Calculated properties

PBEsol run on ZrTiSi(100) in P4/nmm, No. 129, 3.8 Å thin film finished: average DOS within approximately ±0.2 eV of the Fermi level = 1.534 states/eV per atom
optB88-vdW run on Sr2CaGa2Ge2(010) in Immm, No. 71, 9.2 Å thin film finished: average DOS within approximately ±0.2 eV of the Fermi level = 0.563 states/eV per atom
r2SCAN+SOC run on BaPd2Au in R-3m, No. 166 finished: average DOS within approximately ±0.2 eV of the Fermi level = 0.339 states/eV per atom, mean Fermi velocity ⟨vF⟩ = 8.222 10⁵ m/s
HSE06 run on ScZnIn in P63mc, No. 186 finished: average DOS within approximately ±0.2 eV of the Fermi level = 0.167 states/eV per atom
HISS run on InBiO2(10-10) in P63/mmc, No. 194, 14.5 Å thin film finished: average DOS within approximately ±0.2 eV of the Fermi level = 0.118 states/eV per atom
rev-vdW-DF2 run on IrNi(10-10) in R-3m, No. 166, 6.1 Å thin film finished: average DOS within approximately ±0.2 eV of the Fermi level = 1.728 states/eV per atom
optPBE-vdW run on Y2AgSe in Cmcm, No. 63 finished: average DOS within approximately ±0.2 eV of the Fermi level = 0.552 states/eV per atom
BEEF-vdW run on Ti4SnC2P in P-6m2, No. 187 finished: average DOS within approximately ±0.2 eV of the Fermi level = 0.353 states/eV per atom
LDA run on YScPd4Sn2(11-20) in R-3m, No. 166, 9.3 Å thin film finished: average DOS within approximately ±0.2 eV of the Fermi level = 0.597 states/eV per atom
MS1 run on WCr2, (001)-oriented slab, thickness: approx. 13 Å (remark: doubtful) finished: average DOS within approximately ±0.2 eV of the Fermi level = 0.430 states/eV per atom, spin polarisation in the vicinity of the Fermi level = -2.31 %, highest spin magnetic moment among all atomic sites = 2.329 μ_B
rev-vdW-DF2 run on Au2Sn3(0001) in P63/mmc, No. 194, 19.7 Å thin film (remark: doubtful) finished: average DOS within approximately ±0.2 eV of the Fermi level = 0.419 states/eV per atom
r2SCAN+SOC run on CaLaZn(100) in I4mm, No. 107, 3.6 Å thin film (remark: doubtful) finished: average DOS within approximately ±0.2 eV of the Fermi level = 1.257 states/eV per atom
PBEsol run on TaMo3CN in Imm2, No. 44 finished: average DOS within approximately ±0.2 eV of the Fermi level = 0.404 states/eV per atom
PBEsol run on Ca2PtAs2, (001)-oriented slab, about 10 Å thick, orientation given in the ordered crystal's axes, with bismuth in place of the outermost arsenic finished: average DOS within approximately ±0.2 eV of the Fermi level = 0.459 states/eV per atom
LDA run on hcp Au in P63/mmc, (11-20) surface, 8.6 Å film (remark: doubtful) finished: average DOS within approximately ±0.2 eV of the Fermi level = 0.223 states/eV per atom
WC run on IrSn4(100) in P4/nbm, No. 125, 9.5 Å thin film (remark: doubtful) finished: average DOS within approximately ±0.2 eV of the Fermi level = 0.677 states/eV per atom
r2SCAN+SOC run on Y3PSb2(100) in I4/mmm, No. 139, 8.4 Å thin film finished: average DOS within approximately ±0.2 eV of the Fermi level = 0.202 states/eV per atom
PBEsol run on Zr2AsN in P4/mmm, (110) surface, 7.6 Å film (remark: doubtful) finished: average DOS within approximately ±0.2 eV of the Fermi level = 0.489 states/eV per atom
PBEsol run on LaScPd2 in P4/mmm finished: average DOS within approximately ±0.2 eV of the Fermi level = 0.933 states/eV per atom, mean Fermi velocity ⟨vF⟩ = 4.219 10⁵ m/s, VRH shear modulus G = 23.97 GPa, Young's modulus (Voigt–Reuss–Hill average) = 66.33 GPa, elastic constant C11 = 117.9 GPa, elastic constant C12 = 77.46 GPa
HSE06 run on Sr2Ni3(100) in Immm, No. 71, 8.4 Å thin film finished: average DOS within approximately ±0.2 eV of the Fermi level = 0.621 states/eV per atom
r2SCAN run on RuPd2NiGe2(001) in P42/nmc, No. 137, 12.7 Å thin film finished: average DOS within approximately ±0.2 eV of the Fermi level = 0.845 states/eV per atom
r2SCAN run on Mn2Rh3Sb(10-10) in P-3m1, No. 164, 15.0 Å thin film finished: average DOS within approximately ±0.2 eV of the Fermi level = 0.382 states/eV per atom, spin polarisation in the vicinity of the Fermi level = 25.34 %, highest spin magnetic moment among all atomic sites = 4.212 μ_B
PBEsol run on Mg2Zn3Al2, (010) film, about 10 Å thick (on the ordered crystal's own axes), with Cd for the outermost Mg finished: average DOS within approximately ±0.2 eV of the Fermi level = 0.433 states/eV per atom
PBEsol run on Sc5Co2(001) in C2/c, No. 15, 15.8 Å thin film finished: average DOS within approximately ±0.2 eV of the Fermi level = 1.107 states/eV per atom
HSE06 run on La8Al2Ge(001) in C2/m, No. 12, 20.1 Å thin film finished: average DOS within approximately ±0.2 eV of the Fermi level = 0.690 states/eV per atom
HSE06 run on Zr2Sn(001) in Pnma, No. 62, 13.7 Å thin film finished: average DOS within approximately ±0.2 eV of the Fermi level = 0.601 states/eV per atom
HSEsol run on TiCo2Si, (110)-oriented slab, thickness ≈ 8 Å, Ni substituted for the outermost Co finished: average DOS within approximately ±0.2 eV of the Fermi level = 0.151 states/eV per atom, spin polarisation in the vicinity of the Fermi level = 39.99 %
TM run on Ba2IrO4(001) in I4/mmm, No. 139, 19.8 Å thin film finished: average DOS within approximately ±0.2 eV of the Fermi level = 0.546 states/eV per atom
optB88-vdW run on ZnAl(100) in P4/nmm, No. 129, 7.0 Å thin film (remark: doubtful) finished: average DOS within approximately ±0.2 eV of the Fermi level = 0.401 states/eV per atom
r2SCAN run on Sr3Pd2Sn3 in C2/m finished: average DOS within approximately ±0.2 eV of the Fermi level = 0.468 states/eV per atom, VRH shear modulus G = 22.55 GPa, Young's modulus (Voigt–Reuss–Hill average) = 57.61 GPa, Poisson's ratio (Hill) = 0.277, polycrystalline longitudinal sound velocity = 3.462 km s⁻¹, polycrystalline shear wave velocity = 1.921 km s⁻¹
r2SCAN+SOC run on Sc3PdGa2(101) in P4/mmm, No. 123, 12.6 Å thin film finished: average DOS within approximately ±0.2 eV of the Fermi level = 0.616 states/eV per atom
BLYP run on Pt2Zn4AlSi in P-6m2, (11-20) surface, 6.3 Å film finished: average DOS within approximately ±0.2 eV of the Fermi level = 0.331 states/eV per atom